Simulation summary

At the DFT-PBEsol level, B2 W0.5Mo0.5 (remark: doubtful: it includes the strain energy of another functional's geometry) shows an energy relative to the Cmme phase of -17.58 meV per atom.

At the WC level, trigonal Fe2Ni [P-3m1] (remark: doubtful: it includes the strain energy of another functional's geometry) shows an energy relative to the Cmme phase of 43.97 meV per atom.